Calculated properties

silanol-terminated SiO2(101) in the α-cristobalite structure, αOH = 4.9 OH/nm² (single silanols only), reaction O-Mn(C5H5)* + H2O + H2O → O-Mn(OH)* + CpH + H2O (co-reactant's ligand exchange; following O-H* + MnCp2 → O-Mn(C5H5)* + CpH; the grafted Mn is bonded to one O and one OH of the surface), 1.63 nm² supercell; r2SCAN+rVV10 (remark: the reference surface isn't in its lowest form; the reference surface relaxed to a lower form); length of the longest of 5 scissile Mn–C bonds in the TS geometry: 3.30 Å; lower bound on ν‡ (imaginary mode, absolute value): 1087 cm⁻¹